{"formula": "HfO2 on SiO2/Si(110)", "case": "Si atom (bonded to 4 O at 1.58 to 1.68 Å; 2.8 Å from the defect's centre; 1.5 Å into the amorphous SiO2 from the SiO2/HfO2 interface nearest the channel's upper face) at an O vacancy (charge +2; 0.6 Å into the amorphous SiO2 from the SiO2/HfO2 interface nearest the channel's upper face) in a stack", "xc": "r2SCAN ΔSCF on HSE06 geometries", "remark": "atoms' shifts narrowly missed their lab check; one small model of the interface; includes a wider rearrangement of the stack; the frozen core made Si's shifts 12% too large in test molecules; includes this model's interface dipole", "core-level Si 2p binding-energy shift (relative to the mean line inside the Si without the defect) [eV]": 4.70}